Simulation summary

formula; symmetry; system; functional; remark; result
PdAuIn4; P4/mmm; (101) surface, 11.1 Å film; r2SCAN+D3(BJ)-ATM; -; surface energy per unit area 0.94 J/m²
Hf4Se; -; (100)-oriented film, about 8 Å thick, with zirconium in place of the outermost hafnium; r2SCAN; -; DOS near EF (about ±0.2 eV) 1.141 states/eV per atom
Ge3Si; R3m; P substituting for Ge (site 1 of 6), 1 in 24; PBEsol; -; substitution energy 0.42 eV
Mn2CoNi; I-4m2, #119; (100) surface, t_film = 7.0 Å; HSE06; doubtful; vacuum work function 3.91 eV